{"formula": "ZrMoTeO₈", "sg": "P3m1", "case": "freestanding sheet, 2-layer", "xc": "rev-vdW-DF2", "remark": "doubtful", "ionization potential [eV]": 9.2}
{"formula": "Sn₃C₂Ge(11-20)", "sg": "P3m1", "case": "t_film = 3.8 Å", "xc": "DFT (PBEsol)", "ionization potential [eV]": 4.8}
{"formula": "SnSiO4", "sg": "Cmmm", "case": "(010) surface, 16.1 Å film", "xc": "DFT-LDA", "ionization potential [eV]": 7.6}
{"formula": "In₅As₃Sb₂(1 0 0)", "sg": "Imm2", "case": "t_film = 6.8 Å", "xc": "DFT (PBE)", "ionization potential [eV]": 4.8}
{"formula": "InGaAs₂(1 0 0)", "sg": "Pmn2₁", "case": "t_film = 8.3 Å", "xc": "HSEsol", "ionization potential [eV]": 5.4}
{"formula": "K₂S₃(1 0 0)", "sg": "Cmc2₁", "case": "t_film = 10.7 Å", "xc": "PBE0@PBE", "ionization potential [eV]": 5.8}
{"formula": "SiGeO₄(0 1 0)", "sg": "Cmmm", "case": "t_film = 12.4 Å", "xc": "DFT (PBEsol)", "ionization potential [eV]": 7.8}
{"formula": "ilmenite CdSnO₃(0001)", "sg": "R-3", "case": "t_film = 15.0 Å", "xc": "DFT (PBEsol)", "ionization potential [eV]": 6.4}
{"formula": "MgGeN₂(11-20)", "sg": "P3m1", "case": "t_film = 4.9 Å", "xc": "PBE+D3(BJ)", "ionization potential [eV]": 5.0}
{"formula": "Hg4S2SeTe", "sg": "Cm", "case": "(010) surface, 6.5 Å film", "xc": "DFT-LDA", "ionization potential [eV]": 5.4}
{"formula": "KAlMo₂O₈(10-10)", "sg": "P-3m1", "case": "t_film = 9.7 Å", "xc": "DFT (PBE)", "ionization potential [eV]": 6.3}
{"formula": "Cd₂Hg₃ZnTe₆(0 1 0)", "sg": "Cm", "case": "t_film = 20.2 Å", "xc": "r2SCAN meta-GGA", "ionization potential [eV]": 5.1}
{"formula": "zincblende BP(1 1 0)", "sg": "F-43m", "case": "t_film = 20.9 Å", "xc": "HSE06@PBE", "ionization potential [eV]": 5.9}
{"formula": "2H-WTe₂", "sg": "P6₃/mmc", "case": "freestanding sheet, 1L", "xc": "rev-vdW-DF2", "ionization potential [eV]": 4.9}
{"formula": "SnGeTe₂(11-20)", "sg": "R3m", "case": "t_film = 10.7 Å", "xc": "DFT (PBEsol)", "ionization potential [eV]": 4.6}
{"formula": "BaSrHfZrO₆(1 0 0)", "sg": "I-4", "case": "t_film = 11.7 Å", "xc": "DFT (PBE)", "ionization potential [eV]": 5.8}
{"formula": "Zr₄Se₄TeS₃", "case": "freestanding sheet", "xc": "DFT (PBE)", "remark": "doubtful", "ionization potential [eV]": 5.6}
{"formula": "GaAl₃N₄(1 0 0)", "sg": "Pmn2₁", "case": "t_film = 4.7 Å", "xc": "DFT (PBE)", "ionization potential [eV]": 5.4}
{"formula": "LiNO₂(1 0 0)", "sg": "Imm2", "case": "t_film = 9.9 Å", "xc": "DFT (PBEsol)", "ionization potential [eV]": 6.4}
{"formula": "BAs", "sg": "P6₃/mmc", "case": "freestanding sheet, 3-layer", "xc": "vdW-DF-cx", "ionization potential [eV]": 5.1}
{"formula": "rutile GeO₂(1 0 0)", "sg": "P4₂/mnm", "case": "t_film = 13.3 Å", "xc": "DFT (PBEsol)", "ionization potential [eV]": 8.3}
{"formula": "MgGeTi₂O₆", "case": "freestanding sheet", "xc": "DFT (PBE)", "remark": "doubtful", "ionization potential [eV]": 6.6}
{"formula": "Ga₂GeTe(11-20)", "sg": "R3m", "case": "t_film = 8.3 Å", "xc": "r2SCAN+D3(BJ)", "ionization potential [eV]": 4.9}
{"formula": "GaAl₂PAs₂(1 0 0)", "sg": "Imm2", "case": "t_film = 8.0 Å", "xc": "RPBE+D3", "ionization potential [eV]": 5.3}